Simulation summary

Compound & Space group & Method & Spacing between the uppermost valence band and the next one of like spin [eV] \\
\hline
MnSbF4 & I41/amd & r2SCAN+U & 1.77 \\